{"compound": "Al₇Ag", "space_group": "R3̄m", "method": "EAM (force field)", "K_0 [GPa]": 84}
{"compound": "GaIn₂P₃", "space_group": "I4̄m2", "method": "LDA", "K_0 [GPa]": 76}
{"compound": "B2 TiNi", "measured": "bulk modulus = 140 GPa (B2)", "method": "PBE", "K_0 [GPa]": 160}
{"compound": "Cd4Se3Te", "space_group": "Pmm2", "method": "LDA", "K_0 [GPa]": 53}